DFT results

Crystal & System & Method & Remark & Isotropic C-13 hyperfine coupling of the atom with the most spin (charge state -1) [MHz] \\
\hline
C on Si's site near the interface of nitrided SiO2 on 4H-SiC(11-20) & 3.7 Å into the 4H-SiC from interface 2, at a site bonded to 4 C & HSE & one site in one model; this method missed its lab check & 130.8 \\